Computed values

Task: estimate the harmonic transition-state theory on rev-vdW-DF2 result for the reaction HCO* → CH* + O* on Al/Cu-terminated η2-CuAl(001) (axes b < c < a) (remark: this method missed its lab check on barriers).
Answer: log10 of the forward rate constant in s⁻¹ (200 °C) 6.6, log10 of the forward rate constant in s⁻¹ (300 °C) 7.7, log10 of the forward rate constant in s⁻¹ (400 °C) 8.4 and log10 of the backward rate constant in s⁻¹ (300 °C, per site at unit coverages) -0.9

Q: What does HSE06 give for N on O's site near the interface of SiO2 on Si(001) (0.5 Å into the amorphous SiO2 from interface 2, at a site bonded to 2 Si, Fermi level at the VBM of Si, against N2 molecules and O2 molecules) (remark: one site in one model; not checked against measurements)?
A: The formation energy (charge 0) is 4.54 eV and the formation energy (charge -1) is 4.65 eV.

Q: What does PBEsol on rescaled r²SCAN geometries give for chlorine hopping between interstitial positions in hexagonal titanium diboride (P6/mmm, #191) (remark: not checked against measurements; one hop wasn't confirmed by a DFT saddle, so a barrier may be higher)?
A: The migration barrier for diffusion within the (001) plane (without zero-point energy) is 1.08 eV and the migration barrier for diffusion within the (001) plane (with zero-point energy from r2SCAN) is 1.05 eV.

Task: estimate the r²SCAN+rVV10 result for the reaction Si-OH + HBr → Si-Br + H2O of one molecule with one Si-OH bond in amorphous SiO2 network averaging 1/6 OH group per Si atom (model stoichiometry Si36O75H6) (at one 1.61 Å bond picked as typical, with the attacked Si bonded to 4 O, and the leaving O to 1 H and 1 Si at an angle of 121° to the bond) (remark: this method missed its lab check on reaction energies; the glass is a bond-switching model; includes a lasting rearrangement of the glass).
Answer: free energy of reaction (each gas at 1 bar, with the by-product removed to the gas, 25 °C) 0.72 eV, free energy of reaction (each gas at 1 bar, with the by-product removed to the gas, 400 °C) 0.68 eV and free energy of reaction (each gas at 1 bar, with the by-product removed to the gas, 900 °C) 0.65 eV

Q: What does r²SCAN+rVV10 give for the band of the rock of GeH3 bonded to Ge (2 modes per cell) at the reacting site before the step GeH3* → GeH* + H2(g) (at the two atoms of one dimer (Ge-GeH3 and Ge-H)) on Ge(001)-2×1 with all other surface sites capped by H (2.6 nm² cell) (remark: not checked against measurements)?
A: The infrared intensity (per cell, field normal to the surface) is 0.6 km/mol.

Q: What does HSE06 ΔSCF give for a Si atom (bonded to 3 C at 1.85 to 1.88 Å and 1 P at 2.18 Å; bonded to the added P; 1.4 Å into the 4H-SiC from the interface at the C face (000-1) of 4H-SiC) at a C dangling bond (backed by three Si) with P in place of the C (charge 0; 0.3 Å into the 4H-SiC from the interface at the C face (000-1) of 4H-SiC) in a stack of SiO2 on the polar planes of SiC (4H polytype) (remark: atoms' shifts narrowly missed their lab check; one small model of the interface; the frozen core made Si's shifts 12% too large in test molecules)?
A: The core-level Si 2p binding-energy shift (relative to the mean line inside the 4H-SiC without the defect) is -0.06 eV.

Task: estimate the harmonic transition-state theory on optB88-vdW//rev-vdW-DF2 result for the reaction MoO2(acac)2* → MoO2(acac)* + acac* on Mo(110) precovered with 1.1 acac per nm² (1.75 nm² cell, acac: acetylacetonate) (remark: the same calculation in rev-vdW-DF2 missed its lab check on clean surfaces' barriers; the program warned about an electronic state; the barrier may be far too high, as the path may not begin at the reactant's lowest pose; the search may have missed a lower arrangement of the layer; may be too fast, as any rise to the separated fragments isn't counted).
Answer: log10 of the forward rate constant in s⁻¹ (200 °C) 7.5, log10 of the forward rate constant in s⁻¹ (300 °C) 8.5 and log10 of the forward rate constant in s⁻¹ (400 °C) 9.2

Q: What does HSE06 give for V_O near the SiO2/GaN interface on the polar faces of GaN (6.1 Å into the amorphous SiO2 from interface 1, the Ga face, (0001), of GaN against SiO2, total charge +1, reaction: Si-H-Si → Si-Si + H on a nearby anion) (remark: one path at one site in one model; more than one step, with one saddle converged; the products have a lower arrangement; not checked against measurements)?
A: The reverse barrier is 0.74 eV.

Task: estimate the r²SCAN on HSE06 geometries result for Si on Hf's site next to a vacancy of O in HfZrO4 (Pc) (polar orthorhombic phase, Hf and Zr in alternate (001) planes, charge -1, spin 1/2, on the O site with 2 Hf and 1 Zr at a mean 2.11 Å, about C1 symmetry, nucleus: O with 1 Hf at 2.02 Å and 2 Zr at 2.03 to 2.10 Å, 3.1 Å from the atom with the most spin) (remark: in a test radical the isotropic part was over 25% off the all-electron value).
Answer: isotropic ¹⁷O hyperfine coupling a -12.6 MHz and axial ¹⁷O hyperfine coupling b (A∥ = a + 2b) -1.36 MHz

Q: What does r²SCAN+rVV10 on r²SCAN geometries give for an Ag atom dissolved interstitially in amorphous GeSe (charge +1, mean over cells) (remark: not checked against measurements; a learned potential made the glass)?
A: The barrier to migrate 10 Å from its lowest site is 0.55 eV.

Task: estimate the r²SCAN with semicore states result for an In atom (bonded to 5 O at 2.07 to 2.22 Å) in amorphous InGaO_x (In/Ga = 1/1) (defect-free, quenched sample 5) (remark: such values missed their lab check, which had only other elements; a learned potential made the glass).
Answer: quadrupole coupling C_Q of ¹¹⁵In 207 MHz

Q: What does r2SCAN give for an P atom dissolved interstitially in amorphous Ru50Zr50 (relaxed from the largest voids, mean over sites) (remark: this method missed its lab check; a learned potential made the glass; single hops understate the barrier to diffusion)?
A: The barrier of the easiest single hop is 0.75 eV.

Q: What does r2SCAN give for a freestanding 2.15-nm-diameter nanowire oriented along the [111] direction of cubic scandium trialuminide (Pm-3m, #221) (151 atoms per repeat, as Al113Sc38)?
A: The share of the bulk's bonds lost in the ideal cut (bonds of up to 3.47 Å) is 13 % and the share of undercoordinated atoms in the ideal cut is 44 %.

Task: estimate the HSE06-D3(BJ) on r²SCAN+rVV10 geometries result for a stack of two WSSe monolayers with opposing dipoles (Se-W-S/S-W-Se) in the AbA BcB arrangement (at -2% biaxial strain, sites lettered from the bottom, anions in capitals) (remark: not checked against measurements).
Answer: electrostatic potential step (vacuum above minus below) -52.2 mV

Task: estimate the HSE06 on r²SCAN geometries result for an O atom (bonded to 1 In and 3 Zn; 3.09 Å from the defect) at an O vacancy (charge 0; the missing O was bonded to 1 In, 1 Ga and 2 Zn; nearest metals Ga at 1.4 Å, Zn at 1.6 Å, Zn at 1.7 Å, In at 2.7 Å and Zn at 3.3 Å) in amorphous In-Ga-Zn oxide (In:Ga:Zn = 5:1:6) (remark: such values missed their lab check; a learned potential made the glass).
Answer: quadrupole coupling C_Q of ¹⁷O -1.75 MHz

Q: What does r2SCAN give for an In atom (bonded to 6 O; to 5 O without the defect; 2.67 Å from the defect) at an O vacancy (charge 0; the missing O was bonded to 2 In and 1 Ga; nearest metals Ga at 1.6 Å, In at 1.7 Å, In at 2.7 Å, In at 2.9 Å and Ga at 3.4 Å) in amorphous InGaO_x (In/Ga = 1/2) (remark: not checked against measurements; a learned potential made the glass; with the core hole its sign may differ)?
A: The initial-state In 1s binding-energy shift (relative to its element's mean in the defect-free film) is 0.30 eV and the initial-state In 1s binding-energy shift (relative to the same atom without the defect) is 0.31 eV.

Q: What does r2SCAN give for a freestanding 2.88-nm-thick (001)-oriented thin film of tetragonal Al3Hf (I4/mmm, #139) (D022 structure, 13 atomic layers, both faces Al-terminated) (remark: this method missed its lab check on elements' work functions)?
A: The work function is 4.26 eV.

Q: What does B3LYP-D4/C-PCM give for the second transition state in the aqueous cleavage of the Si-N bond of Si(NH2)2(OH)-NHSiH3 (a cluster model of silicon nitride) by F⁻ (2 further explicit waters, etchant at 1 mol/L, associative path; at this point: H transfer)?
A: The Si-N distance (bond to the leaving group) is 1.945 Å and the magnitude of the imaginary frequency is 852 cm-1.

Task: estimate the ωB97M-V/C-PCM//B3LYP-D4 with no outer waters result for the binding of F⁻ to [CeF4(H2O)3]⁻ in water to give [CeF5]²⁻ and 3 H2O (remark: the same calculation in ωB97M-V/SMD missed its lab check).
Answer: log10 of the binding constant at 25 °C 11.2

Q: What does TASK give for an O vacancy with added 2 H near the interface of SiO2 on the polar faces of Al0.25Ga0.75N (1.0 Å into the amorphous SiO2 from interface 1, the metal face, (0001), of Al0.25Ga0.75N against SiO2) (remark: one site in one model; the same calculation in HSE06 missed its lab check)?
A: The transition level above valence band of Al0.25Ga0.75N (+2/0) is 1.64 eV.

Q: What does CCSD(T)//ωB97X-D3(BJ) give for the gas-phase dissociative electron attachment e⁻ + FeCl(CO)3 → FeCl(CO)2⁻ + CO (remark: not checked against measurements; some of this molecule's thresholds have a large triples correction; a ground state's spin is unsure)?
A: The thermochemical threshold energy at 0 K is -1.25 eV.

Task: estimate the rev-vdW-DF2 result for SiH3 adsorbate on the Si-terminated (011) surface of PtSi (axis setting b < a < c) precovered with 10.1 F atoms per nm² (1.58 nm² cell) (remark: the surface itself rearranges; the layer rearranges into a lower form than its reference; an adsorbed state may be short-lived; may include a further rebuilding of the surface).
Answer: net Bader charge on the adsorbate 0.61 e, work function change on adsorption -0.21 eV and highest harmonic wavenumber of the adsorbate 2224 cm-1

Task: estimate the PBEsol on HSE06 geometries result for yttrium incorporated on the hafnium sublattice next to tungsten incorporated on the hafnium sublattice in monoclinic hafnia (charge -1, spin 1, about C1 symmetry, nucleus: W with 7 O at 1.99 to 2.19 Å, part of the defect and with the most spin) (remark: transition-metal guests' couplings missed their lab check; much of the isotropic part may be the PAW potential's error; the PAW potential made test molecules' isotropic parts too large; the orbital term is left out, and may be large; the isotropic part lacks core polarization).
Answer: isotropic ¹⁸³W hyperfine coupling a -109 MHz

Task: estimate the r²SCAN molecular dynamics result for the recoil ejection of I from the surface of Si(100)-(2×1), with one H on each dimer atom, then modified (H replaced by I: 3.4 per nm²) (kick along the outward normal to the I atom, which has 1 I-Si bond to the surface and is outermost, 1.18 nm² cell at 0 K, one trajectory after a recoil of 4.355 eV).
Answer: kinetic energy of the I along the normal (at 20.59 fs) 3.71 eV, kinetic energy of the I along the normal (at 42.59 fs) 2.75 eV, kinetic energy of the I along the normal (at 71.19 fs) 1.74 eV, kinetic energy of the I along the normal (at 106.39 fs) 0.94 eV and kinetic energy of the I along the normal (at 152.59 fs) 0.59 eV